Crystal & Case & Method & Remark & Magnetic moment at the Mn solute site [μ_B] \\
\hline
NiAl (CsCl structure) Σ3 (111)[1-10] STGB containing Mn substituted for Ni & solute coverage 3.52 atoms/nm² & LDA & - & 2.00 \\
Mn at the Σ3 (111)[1-10] symmetric tilt grain boundary in bcc Mo & substituting for Mo, 5.82 solute atoms per nm² & r2SCAN & the functionals differ on the solute's moment & 1.97 \\
Mn at the Σ5 (310)[001] symmetric tilt grain boundary of Cu (fcc) & substitutional at Cu site, 4.95 solute atoms/nm² & LDA & - & 3.73 \\
Mn substituting for Si at the Σ11 (113)[1-10] symmetric tilt grain boundary in fluorite CoSi2 & solute coverage 1.07 atoms/nm² & LDA & - & 3.09 \\
Mn at the (10-12)[1-210] symmetric tilt grain boundary in hcp Ru & substitutional at Ru site, 2.92 solute atoms/nm² & PBEsol & the functionals differ on the solute's moment & 1.12 \\
Mn at the Σ5 (210)[001] symmetric tilt grain boundary of Ir (fcc) & substitutional at Ir site, 3.03 solute atoms/nm² & PBEsol & - & 3.51 \\
Mn substituting for Cu at the (101)[010] symmetric tilt grain boundary in θ-CuAl2 & 4.34 solute atoms per nm² & LDA & a lower structure of the clean boundary exists; the solute's site lies off the boundary plane; the functionals differ on the solute's moment & 1.15 \\
substitutional Mn on Si sites at the (011) twin boundary in C54 TiSi2 & 3.53 solute atoms per nm², with a the shortest axis and c the longest & r2SCAN & the functionals differ on the solute's moment & 2.94 \\